monoclinic Zr<sub>2</sub>MoWO<sub>10</sub> [Cm] was studied in r2SCAN (remark: doubtful: the cell and its end members may not have kept one structure), where its energy of mixing ΔE<sub>mix</sub> (reference states: ZrMoO<sub>5</sub> and ZrWO<sub>5</sub>, both in space group Pm) equals 1.245 meV per atom.